When CdCsKSe2 (No. 115) is calculated with DFT (r2SCAN), the electron effective mass is 0.29 m_0.